DFT results

Compound & Symmetry & Theory & Energy of formation [eV/atom] \\
\hline
Sn2SbIn & Fm-3m & PBE & 0.10 \\